First-principles data

rev-vdW-DF2 predicts that Rh(211) with adsorbed cyclo-C(O)CCHCHCHCCH2CH2 has a minimum adsorbate–surface O–Rh distance of 2.19 angstrom, a minimum adsorbate–surface C–Rh distance of 2.03 angstrom, a r(O–C) within the adsorbate of 1.29 angstrom and a longest C-C bond length in the adsorbate of 1.55 angstrom.
scalar-relativistic Hartree-Fock gives a two-atom system of uncharged N and Se in free space (lowest state found, referenced to the free atoms) (remark: not checked against measurements) an interaction energy at a separation of 0.9 Å of 66.34 eV, an interaction energy at a separation of 1 Å of 38.16 eV, an interaction energy at a separation of 1.1 Å of 20.94 eV, an interaction energy at a separation of 1.2 Å of 10.78 eV, an interaction energy at a separation of 1.3 Å of 5.022 eV and an interaction energy at a separation of 1.4 Å of 1.962 eV.
HSE06 gives a Si atom (bonded to 1 H at 1.48 Å, 1 O at 1.64 Å and 2 Si at 2.33 Å; 0.6 Å into the Si from the Si/SiO2 interface at the channel's upper face) in a stack of Al-doped HfO2/SiO2 gate stack on Si(001) (remark: one small model of the interface) a net charge on Si from ground-state IAO population analysis of 0.69 e.
r2SCAN predicts that the hcp Ru(0001) / 7 atomic planes of N-terminated rock-salt TiN(111) / bcc Mo(110) junction (lowest layer named first, shared in-plane supercell holding 15:12:14 surface cells, peak strain 3.8%, angle between close-packed rows across the lower interface 19°, across the upper 0°) (remark: an idealized interface) has an interface spacing between the bottom Ru and TiN of 1.78 angstrom, a min. Ru-N interatomic distance, Ru/TiN (bottom interface) of 1.98 angstrom and a min. Ru-Ti interatomic distance, Ru/TiN (bottom interface) of 2.86 angstrom.
harmonic transition-state theory on rev-vdW-DF2 predicts that the reaction Hhfac* → hfac* + H* on Al-terminated θ-CuAl2(001) (Hhfac: hexafluoroacetylacetone (enol), hfac: hexafluoroacetylacetonate) (remark: this method missed its lab check on barriers; the surface itself rearranges) has a log10 of the backward rate constant in site⁻¹ s⁻¹ at 300 °C and unit coverages of 1.3.
ωB97M-V/C-PCM//B3LYP-D4 predicts that the aqueous oxidation of the Si-Si bond of SiH(OSiH3)(SiH3)-SiH3 (a cluster model of silicon's native oxide) by HO2⁻ (3 extra explicit H2O, [etchant] = 1 M, multistep oxidation pathway) (remark: this method missed its lab check) has a reactant-complex free energy at 25 °C, referenced to the free reactants of 29.5 kJ mol⁻¹, a first transition-state free energy referenced to the reactants at infinite separation (silicon–oxygen bond formation, 25 °C) of 23.1 kJ mol⁻¹, a G(adduct intermediate) − G(separated reactants) at 25 °C of -11.1 kJ mol⁻¹, a relative Gibbs energy of TS2 at 25 °C (forming Si-O, breaking Si-Si and O-O, transferring H, separated reactants = 0) of 9.2 kJ mol⁻¹ and a G(product complex) − G(separated reactants) at 25 °C of -539.2 kJ mol⁻¹.
rev-vdW-DF2 predicts that SiCl2N(CH3)2* → SiClN(CH3)2* + Cl* on the Si-terminated NiSi2(111) surface (remark: this method missed its lab check) has an ETS − EIS, with the adsorbed reactant as initial state of 0.54 eV.
PBE0-D3(BJ)//ωB97X-D3(BJ) predicts that gaseous Si(allyl)F3 (name: (allyl)trifluorosilane) (remark: not checked against measurements; the ion is at best metastable) has an adiabatic EA of -0.58 eV and a first VDE of the corresponding monoanion of 2.56 eV.
CCSD(T)//ωB97X-D3(BJ) predicts that the gas-phase electron-impact dissociative ionization e + BCl(NH2) → BCl⁺ + NH2 + 2e (remark: not checked against measurements) has a minimum energy thermochemically required for the reaction at 0 K of 13.89 eV.
r2SCAN-D4//ωB97X-D3(BJ) gives the gas-phase dissociation AlBrI2 → AlBrI + I (remark: not checked against measurements) a D_0 of 3.28 eV.
RPBE//rev-vdW-DF2 predicts that the reaction Ru(PhEt)(chd)* + O* → Ru(PhEt)* + cyclo[CH(O)CH2CH2CHCHCH]* on Ru(10-15) (PhEt: ethylbenzene, chd: 1,3-cyclohexadiene) (remark: this method puts whole depositions too far uphill; a bond is so stretched that an adsorbate may be little more than its pieces) has a ΔrE for separately adsorbed species of 0.71 eV.
r2SCAN-D4//PBE0-D3(BJ) gives the gas-phase reaction V(NtBu)(OtBu)3 → V(NtBu)(OH)(OtBu)2 + Me2C=CH2 (remark: not checked against measurements) a reaction enthalpy at 298 K of 77.6 kJ mol⁻¹.
LAK on r2SCAN geometries gives an O atom (bonded to 2 In, 1 Ga and 1 Zn; 3.77 Å from the defect) at an O vacancy holding one H (charge +1; as H on metal; the missing O was bonded to 1 In, 1 Ga and 2 Zn; nearest metals Zn at 1.7 Å, Zn at 1.8 Å, Ga at 2.1 Å, In at 3.0 Å and Zn at 3.2 Å) in amorphous InGaZnO4 cooled from the melt at 3 K/ps (remark: such values missed their lab check; a learned potential made the glass; includes a lasting rearrangement of the glass) an electric quadrupole coupling constant C_Q of the O-17 nucleus of -1.45 MHz.
RPBE//rev-vdW-DF2 predicts that the reaction CHCHCHCHC* → CCHCHCHC* + H* on Co(0001) has an ETS − EIS, with the adsorbed reactant as initial state of 0.25 eV.
RPBE-D3//r2SCAN+rVV10 gives SiMe3F adsorbed on amorphous HfO2 with 6.7 OH per nm² (adsorbed as the whole molecule, 0.84 per square nanometre) (remark: not checked against measurements; one small patch, and a learned potential made the glass) an Ead (negative values indicate attraction to the surface) of -0.72 eV.
rev-vdW-DF2 gives the reaction AlH(N(CH3)2)2* → AlH(N(CH3)2)* + N(CH3)2* on Al/Rh-terminated RhAl(110) (remark: this method puts whole depositions too far uphill) a ΔrE for separately adsorbed species of 0.60 eV.
PBEsol gives the Σ3 (111)[1-10] symmetric tilt grain boundary in CsCl-type NiAl (remark: not checked against measurements) a grain-boundary energy, γGB of 0.748 J/m².
scalar-relativistic LDA predicts that a two-atom system of uncharged Fe and Cu in free space (b = 0 trajectory on the lowest electronic state found, as a function of relative translational energy) (remark: not checked against measurements) has a r_min at 1 eV of 1.636 angstrom, a r_min at 3 eV of 1.548 angstrom, a r_min at 10 eV of 1.381 angstrom, a r_min at 30 eV of 1.174 angstrom, a r_min at 100 eV of 0.940 angstrom and a r_min at 300 eV of 0.725 angstrom.
DD-PBE0 on HSE06 geometries gives a Vac(Ge)-Vac(Ge) pair in diamond-cubic germanium (at the measured lattice, charge -3, spin 1/2, about C1 symmetry, nucleus: Ge with 3 Ge at 2.48 to 2.50 Å, 3.34 Å from the atom with the most spin) (remark: probably depends on the cell's size; sensitive to the k-mesh; rough, as it's sensitive to the k-mesh; the isotropic part lacks core polarization) a ⁷³Ge isotropic HF parameter a of -18.7 MHz and an anisotropic ⁷³Ge hyperfine coupling constant b (A∥ = a + 2b) of -0.99 MHz.
PBEsol ΔSCF on r2SCAN+rVV10 geometries predicts that a surface O atom (bonded to 3 Al, and to Nb of the adsorbate; 0.1 Å below the adsorbate-free surface's top heavy atom; O-Al 1.81 to 1.99 Å, O-adsorbate Nb 2.23 Å) beside reacted NbCl5 (split into Cl4Nb (on Al and O) and Cl (on Al)) on bare α-Al2O3(0001) (coverage 0.73 per nm²) (remark: its lab check passed, but had no case like this; other products may be lower) has an O 1s BE (vs. E_vac of the adsorbate-free surface, one-point calibration to experiment) of 536.30 eV and an O 1s core-level shift with respect to the substrate line of 0.83 eV.
transition-state theory on r2SCAN+rVV10 gives the reaction O-[C8H11O2Si]* + HfCp(NMe2)3 → O-Hf(C5H5)(NMe2)2* + [C8H11O2Si]NMe2 (HfCp(NMe2)3 = (cyclopentadienyl)tris(dimethylamido)hafnium) at a full inhibitor layer of trimethoxy(phenyl)silane (bound by SiPh(OMe)3 + H* → SiC8H11O2* + CH4O; 2.1 per nm²), less one molecule per cell, on amorphous SiO2 with 4.1 OH per 100 Å² of surface (supercell area 1.45 nm², p_gas = 10 Pa) (remark: not checked against measurements; an unconfirmed saddle; one patch of a glass that a learned potential made; the reference layer relaxed to a lower form; the slab has a lower form; with estimated vibrations) a log10 of the pre-exponential factor for the reaction from the adsorbed state in s⁻¹ at 250 °C of 12.0 and a log10(k/s⁻¹) from the adsorbed state at 250 °C of -5.1.
r2SCAN+rVV10 gives a B atom (bonded to 3 Cl, and to N of the surface) of intact adsorbed BCl3 on bare TiN (100) substrate (surface coverage 0.86 nm⁻²) a min. B-Cl bond distance of 1.91 angstrom, a longest B-Cl bond distance of 1.99 angstrom, an interatomic distance of the B-N bond (adsorbate to substrate) of 1.47 angstrom and a vertical position with respect to the top non-H surface atom prior to adsorption of 1.7 angstrom.
TASK on r2SCAN geometries gives InGaZnO4 in the R3m structure with 25% Ta occupancy of the Ga positions (dopant density 3.1×10²¹ cm⁻³) (Ga/Zn layer-ordered crystal, periodic neutral dopants, pristine r2SCAN cell, no SOC) (remark: not checked against measurements) an EF relative to the CB edge (undoped host, rigid bands, equal number of added electrons) of 1.899 eV and a density of states at EF with the host bands unperturbed and EF shifted to give the same electron concentration of 3.3e+21 per eV per cm³.
transition-state theory on CCSD(T)//PBE0-D3(BJ) predicts that the gas-phase reaction GeH3(NiPr2) → GeH2 + HNiPr2 (remark: not checked against measurements) has a log10 of the high-pressure-limit unimolecular rate constant k∞ in s⁻¹ at 200 °C of -10.2, a log10 of the high-pressure-limit unimolecular rate constant k∞ in s⁻¹ at 300 °C of -6.1 and a log10 of the high-pressure-limit unimolecular rate constant k∞ in s⁻¹ at 400 °C of -3.2.